First-principles data

## 1T-NbSe2, +3% shear deformation between [0001] and [11-20]
rev-vdW-DF2 results
near-Fermi-level density of states (DOS, window half-width ≈ 0.2 eV): 0.581 states/eV per atom
average band velocity magnitude at E_F: 4.803 10⁵ m/s
E_strained − E_unstrained: 1.204 meV per atom
tangential stress: 0.596 GPa